Calculated properties

orthorhombic PdNa<sub>2</sub>P in Cmcm / r2SCAN+rVV10 (remark: the magnetic order is undecided) / largest atom-resolved magnetic moment 0.10 μB / magnetization 0.05 T / absolute spin polarisation at the Fermi level 20 % / energy of the lowest non-ferromagnetic order relative to the ferromagnetic state 2 meV per magnetic atom
monoclinic Mn<sub>2</sub>Ge<sub>3</sub>O<sub>8</sub> in C2/m / r2SCAN+U / largest atom-resolved magnetic moment 4.19 μB / magnetization 0.00 T / energy of the lowest non-ferromagnetic order relative to the ferromagnetic state -3 meV per magnetic atom